Computed values

## monoclinic HfO2(001) on amorphous SiO2, O vacancy (charge +2; 0.8 Å into the monoclinic HfO2 from the interface; nearest its centre are Hf at 2.1 Å, O at 2.3 Å and Hf at 2.4 Å) in a stack
PBEsol on HSE06 geometries results
remark: atoms' shifts narrowly missed their lab check; one small model of the interface
initial-state Hf 4f binding-energy shift caused by the defect (one atom 2.1 Å from the defect's centre): 1.45 eV
initial-state O 1s binding-energy shift caused by the defect (one atom 2.3 Å from the defect's centre): 0.90 eV
initial-state Hf 4f binding-energy shift caused by the defect (one atom 2.4 Å from the defect's centre): 0.94 eV
initial-state O 1s binding-energy shift caused by the defect (one atom 2.5 Å from the defect's centre): 0.86 eV
initial-state O 1s binding-energy shift caused by the defect (one atom 2.8 Å from the defect's centre, the lower in value of 2 sorts there): 0.66 eV
initial-state O 1s binding-energy shift caused by the defect (one atom 2.8 Å from the defect's centre, the higher in value of 2 sorts there): 0.74 eV